Computed values

Formula & Case & Theory & Remark & Zinc-67 quadrupolar coupling C_Q [MHz] & Asymmetry parameter η of the electric field gradient tensor \\
\hline
amorphous Ga-Zn oxide (Ga:Zn = 1:2) & Zn atom (bonded to 4 O; 3.81 Å from the defect) at interstitial H (charge -1; as H on metal; nearest metals Zn at 1.6 Å, Zn at 1.7 Å, Zn at 2.0 Å, Zn at 2.7 Å and Zn at 3.4 Å) & r2SCAN & such values missed their lab check; a learned potential made the glass; usually not the lowest form at this charge & -7.8 & 0.44 \\